ZnInGaSn (F-43m)
functional: r²SCAN
interband imaginary permittivity ε″ at 3 eV: 3.6
interband imaginary permittivity ε″ at 5 eV: 0.76

Hf4Zr5 (I4/mmm)
functional: r²SCAN
interband imaginary permittivity ε″ at 3 eV: 14
interband imaginary permittivity ε″ at 5 eV: 8.4

Ba2Mg4Sn3Bi (P-4m2)
functional: r²SCAN
interband imaginary permittivity ε″ at 0.5 eV: 13
interband imaginary permittivity ε″ at 0.75 eV: 9.4
interband imaginary permittivity ε″ at 1 eV: 5.4
interband imaginary permittivity ε″ at 1.25 eV: 5.8
interband imaginary permittivity ε″ at 1.5 eV: 9.5
interband imaginary permittivity ε″ at 2 eV: 17

BaCaAu5Si2 (P4/mmm)
functional: r²SCAN
interband imaginary permittivity ε″ at 3 eV: 13
interband imaginary permittivity ε″ at 5 eV: 5.0

TiW2 (P-3m1)
functional: r²SCAN
interband imaginary permittivity ε″ at 3 eV: 18
interband imaginary permittivity ε″ at 5 eV: 25

La2Ga3Si (Fmmm)
functional: r²SCAN
interband imaginary permittivity ε″ at 0.5 eV: 4.3
interband imaginary permittivity ε″ at 0.75 eV: 4.6
interband imaginary permittivity ε″ at 1 eV: 9.8
interband imaginary permittivity ε″ at 1.25 eV: 21
interband imaginary permittivity ε″ at 1.5 eV: 33
interband imaginary permittivity ε″ at 2 eV: 17

Y2IrZn (Fm-3m)
functional: r²SCAN
interband imaginary permittivity ε″ at 0.5 eV: 44
interband imaginary permittivity ε″ at 0.75 eV: 52
interband imaginary permittivity ε″ at 1 eV: 33
interband imaginary permittivity ε″ at 1.25 eV: 18
interband imaginary permittivity ε″ at 1.5 eV: 8.1
interband imaginary permittivity ε″ at 2 eV: 5.4

Rh2BiSb (P-6m2)
functional: r²SCAN
interband imaginary permittivity ε″ at 0.5 eV: 22
interband imaginary permittivity ε″ at 0.75 eV: 26
interband imaginary permittivity ε″ at 1 eV: 33
interband imaginary permittivity ε″ at 1.25 eV: 25
interband imaginary permittivity ε″ at 1.5 eV: 21
interband imaginary permittivity ε″ at 2 eV: 11

Mg5Al2 (Ibam)
functional: r²SCAN
interband imaginary permittivity ε″ at 3 eV: 7.3
interband imaginary permittivity ε″ at 5 eV: 1.2

La5Bi2O12 (C2/m)
functional: r²SCAN
interband imaginary permittivity ε″ at 0.5 eV: 0.18
interband imaginary permittivity ε″ at 0.75 eV: 0.10
interband imaginary permittivity ε″ at 1 eV: 0.02
interband imaginary permittivity ε″ at 1.25 eV: 0.00
interband imaginary permittivity ε″ at 1.5 eV: 0.00
interband imaginary permittivity ε″ at 2 eV: 0.06

CaZn3Si (Imma)
functional: r²SCAN
interband imaginary permittivity ε″ at 3 eV: 21
interband imaginary permittivity ε″ at 5 eV: 6.3

Sc2HfSe4 (C2/m)
functional: r²SCAN
interband imaginary permittivity ε″ at 0.5 eV: 16
interband imaginary permittivity ε″ at 0.75 eV: 23
interband imaginary permittivity ε″ at 1 eV: 23
interband imaginary permittivity ε″ at 1.25 eV: 15
interband imaginary permittivity ε″ at 1.5 eV: 8.2
interband imaginary permittivity ε″ at 2 eV: 3.6

LaAuZnIn (F-43m)
functional: r²SCAN
interband imaginary permittivity ε″ at 3 eV: 9.3
interband imaginary permittivity ε″ at 5 eV: 6.6

LaPd4Ga6 (P-6m2)
functional: r²SCAN
interband imaginary permittivity ε″ at 0.5 eV: 97
interband imaginary permittivity ε″ at 0.75 eV: 75
interband imaginary permittivity ε″ at 1 eV: 47
interband imaginary permittivity ε″ at 1.25 eV: 35
interband imaginary permittivity ε″ at 1.5 eV: 26
interband imaginary permittivity ε″ at 2 eV: 15

Nb2MnFe3 (P6_3/mmc)
functional: r²SCAN
interband imaginary permittivity ε″ at 0.5 eV: 104
interband imaginary permittivity ε″ at 0.75 eV: 86
interband imaginary permittivity ε″ at 1 eV: 62
interband imaginary permittivity ε″ at 1.25 eV: 49
interband imaginary permittivity ε″ at 1.5 eV: 39
interband imaginary permittivity ε″ at 2 eV: 31

Sr5Ga5Si (P-6m2)
functional: r²SCAN
interband imaginary permittivity ε″ at 3 eV: 11
interband imaginary permittivity ε″ at 5 eV: 5.4

HfRhCu4 (F-43m)
functional: r²SCAN
interband imaginary permittivity ε″ at 3 eV: 14
interband imaginary permittivity ε″ at 5 eV: 8.6

Y8P4Se3 (C2/m)
functional: r²SCAN
interband imaginary permittivity ε″ at 3 eV: 5.9
interband imaginary permittivity ε″ at 5 eV: 7.0

YIn2GeTe4 (P2/m)
functional: r2SCAN+rVV10
interband imaginary permittivity ε″ at 3 eV: 23
interband imaginary permittivity ε″ at 5 eV: 6.5

V5Si3B (P6_3/mcm)
functional: r²SCAN
interband imaginary permittivity ε″ at 0.5 eV: 102
interband imaginary permittivity ε″ at 0.75 eV: 63
interband imaginary permittivity ε″ at 1 eV: 35
interband imaginary permittivity ε″ at 1.25 eV: 29
interband imaginary permittivity ε″ at 1.5 eV: 26
interband imaginary permittivity ε″ at 2 eV: 18

Mg2Rh2Ga (P4/mbm)
functional: r²SCAN
interband imaginary permittivity ε″ at 0.5 eV: 8.4
interband imaginary permittivity ε″ at 0.75 eV: 7.4
interband imaginary permittivity ε″ at 1 eV: 8.3
interband imaginary permittivity ε″ at 1.25 eV: 14
interband imaginary permittivity ε″ at 1.5 eV: 27
interband imaginary permittivity ε″ at 2 eV: 13

BaLa2Zn3 (P4/mmm)
functional: r²SCAN
interband imaginary permittivity ε″ at 3 eV: 6.3
interband imaginary permittivity ε″ at 5 eV: 4.6

Hf8Al (I4/mmm)
functional: r²SCAN
interband imaginary permittivity ε″ at 0.5 eV: 94
interband imaginary permittivity ε″ at 0.75 eV: 78
interband imaginary permittivity ε″ at 1 eV: 54
interband imaginary permittivity ε″ at 1.25 eV: 39
interband imaginary permittivity ε″ at 1.5 eV: 27
interband imaginary permittivity ε″ at 2 eV: 17

ZrTeS (P3m1)
functional: r2SCAN+rVV10
interband imaginary permittivity ε″ at 0.5 eV: 1.7
interband imaginary permittivity ε″ at 0.75 eV: 9.3
interband imaginary permittivity ε″ at 1 eV: 8.3
interband imaginary permittivity ε″ at 1.25 eV: 9.3
interband imaginary permittivity ε″ at 1.5 eV: 22
interband imaginary permittivity ε″ at 2 eV: 11